1. rhombohedral AlGaMgO4 in R3m, rhombohedral, neutral oxygen vacancy defect (next to 1 Ga and 3 Mg), 28-atom cell: DFT (PBEsol) mean radial displacement of the defect's first coordination shell (positive outward) -0.145 angstrom, maximum host-atom displacement Δr_max 0.696 angstrom
2. trigonal LiScS2 in P3m1, trigonal, neutral sulfur vacancy defect (site 1 of 6), 36-atom cell: PBE+D3(BJ) mean radial displacement of the defect's first coordination shell (positive outward) 0.579 angstrom, maximum host-atom displacement Δr_max 0.867 angstrom
3. hexagonal SiC in P6_3/mmc, hexagonal, neutral silicon vacancy defect, 48-atom cell: DFT (PBEsol) mean radial displacement of the defect's first coordination shell (positive outward) 0.095 angstrom, maximum host-atom displacement Δr_max 0.461 angstrom
4. GeSiN2O in Cm, neutral Ge-on-Si antisite, 30-atom cell: DFT (PBEsol) mean radial displacement of the defect's first coordination shell (positive outward) 0.094 angstrom, maximum host-atom displacement Δr_max 0.176 angstrom
5. orthorhombic InAl3Sb4 in Amm2, orthorhombic, neutral antimony-on-aluminum antisite defect (site 2 of 2), 32-atom cell: DFT (PBEsol) mean radial displacement of the defect's first coordination shell (positive outward) 0.255 angstrom, maximum host-atom displacement Δr_max 0.279 angstrom
6. cubic YTaW4 in F-43m, cubic, neutral tantalum-on-tungsten antisite defect, 24-atom cell: DFT (PBEsol) mean radial displacement of the defect's first coordination shell (positive outward) 0.020 angstrom, maximum host-atom displacement Δr_max 0.023 angstrom
7. rhombohedral CdPtF6 in R-3, rhombohedral, neutral fluorine vacancy defect, 32-atom cell: DFT (PBEsol) mean radial displacement of the defect's first coordination shell (positive outward) -0.134 angstrom, maximum host-atom displacement Δr_max 0.320 angstrom
8. trigonal Zr2SeTe3 in P3m1, trigonal, neutral tellurium vacancy defect (site 1 of 3), 24-atom cell: PBE+D3(BJ) mean radial displacement of the defect's first coordination shell (positive outward) 0.284 angstrom, maximum host-atom displacement Δr_max 0.605 angstrom